DFT results

* SiCl3I adsorbate on the Si/Ti-terminated Ti5Si3(0001) facet: rev-vdW-DF2 (remark: the program warned about an electronic state) shortest Cl-Ti distance (adsorbate Cl, surface Ti) 2.40 Å, shortest Si-Ti distance (adsorbate Si, surface Ti) 2.74 Å, shortest I-Ti distance (adsorbate I, surface Ti) 2.89 Å, d_max(Cl-Si) within the adsorbate 2.40 Å, d_Si–I of the adsorbed species 2.62 Å
* SiMe3Cl adsorbed on bare tetragonal SrTiO3(001), TiO2-ended, molecular adsorption, coverage 0.83 nm⁻²: r²SCAN+rVV10 (remark: the real surface's reconstruction is left out; at best metastable, as a reacted form is lower in r2SCAN+rVV10) shortest adsorbate–surface Cl–Ti distance 2.70 Å, largest Δd(Si-Cl) on adsorption 0.042 Å, largest Δd(Si-C) on adsorption -0.014 Å